Simulation summary

- bare hexagonal La2O3(0001), surface O atom (bonded to 3 La, and to Si of the adsorbate; 0.5 Å above the adsorbate-free surface's top heavy atom) beside reacted Si2H6 (split into SiH3 (on O) and SiH3 (on La)), coverage 0.83 per nm²: r2SCAN+rVV10 (remark: other products may be lower) O-La bond length (min) 2.58 Å, longest O-La bond distance 2.61 Å, O–Si(ads) bond length 1.64 Å